{"compound": "interstitial fluorine at the Σ3 (112)[1-10] symmetric tilt grain boundary in NiAl with the CsCl structure", "system": "number of solute atoms per unit GB area = 1.24 nm⁻²", "method": "RPBE", "remark": "not checked against measurements", "minimum E_seg with respect to an equivalent bulk NiAl site (negative if bound) [eV]": -0.81}